Computed values

[r2SCAN+U] KFeSi4O10 (#18): bulk modulus K = 41 GPa
[PBEsol] Ta2C (01-11) (#164): specific surface energy = 3.21 J/m²
[r2SCAN+rVV10] Sr3TeSe2 (#164): bulk modulus K = 43 GPa
[r2SCAN] Mg5Zn2O7 (Pmmn): shear modulus = 112 GPa, E-modulus = 277 GPa
[LDA] MoC (105) (#109): specific surface energy = 3.85 J/m²
[r2SCAN] Ti3Al7 (100) (#12): specific surface energy = 1.54 J/m²
[r2SCAN] YPd (Pnma), (210) surface: work function φ = 3.33 eV
[r2SCAN+rVV10] Na3Li4Ag2As3 (Cc): V/N = 16.9 Å3/atom
[r2SCAN] ScPtAl (#194): shear modulus = 57 GPa, E-modulus = 149 GPa
[r2SCAN+rVV10] Sr4AcAsSe4 (#87): V/N = 31.1 Å3/atom
[r2SCAN] Hf2ZrN (110) (#65): specific surface energy = 2.18 J/m²
[r2SCAN] AcPd3Be2 (#191): V/N = 16.2 Å3/atom
[HSE06] Cs3K(TeO3)2 (#147): calculated minimum direct energy gap = 4.91 eV
[r2SCAN] La2Ir (#12), treated as non-magnetic: volumetric mass density = 8.15 g/cm^3, cohesive energy = 5.68 eV per atom, Fermi-level density of states = 0.953 per eV per atom
[r2SCAN+rVV10] BiTa6O10(AsO4)5 (#3): net spin moment = 0.00 μB/atom
[r2SCAN] LuSc5WN8 (#71): V/N = 12.1 Å3/atom
[r2SCAN+rVV10] KAg3Ge4Si3S12 (#218): V/N = 22.2 Å3/atom
[PBEsol] Ta3AuC2 (#164): net spin moment = 0.00 μB/atom
[r2SCAN] LiLaPd6B (311) (#216): specific surface energy = 1.43 J/m²
[r2SCAN] Zr8N7 (100) (#225): specific surface energy = 1.58 J/m²
[RPBE] rock salt HfC (100) (#225): ΔE_ads of undissociated N2 at the RPBE level = -0.08 eV
[r2SCAN] RaSc2Os (P4/nmm): ΔE_f = -0.28 eV per atom
[r2SCAN] YTe2 (C2/m): ΔE_f = -1.36 eV per atom
[r2SCAN] Cu3MgCdIn3Si4S16 (P-4): volumetric mass density = 3.44 g/cm^3, energy above the lowest-energy combination of other phases = 11 meV atom⁻¹, cohesive energy = 3.91 eV per atom
[r2SCAN+rVV10] InAlTeO6 (#149): volumetric mass density = 6.15 g/cm^3, energy above the lowest-energy combination of other phases = 14 meV atom⁻¹, cohesive energy = 4.92 eV per atom
[HSE06] MgGaS2Cl (P-3m1): calculated minimum direct energy gap = 2.71 eV
[r2SCAN+rVV10] HfZrGe2SbTe (#129): calculated bandgap = 0.00 eV
[DD-r2SCANH with spin-orbit coupling] hexagonal Ga2S3: difference between the lowest direct and fundamental band gaps (E_dir − E_g) in DD-r2SCANH = 0.00 eV
[HSE06] HfSe2I2 (#12): calculated bandgap = 2.07 eV
[RPBE] Ti6CN5 (131) (#12): ΔE_ads of undissociated NH3 at the RPBE level = -0.35 eV
[r2SCAN+rVV10] TlAg3F6 (P21/c): ΔE_f = -1.51 eV per atom
[r2SCAN+U] Ni2Al2O2(AsO3)(AsO4) (#2): volumetric mass density = 4.64 g/cm^3, energy above the lowest-energy combination of other phases = 73 meV atom⁻¹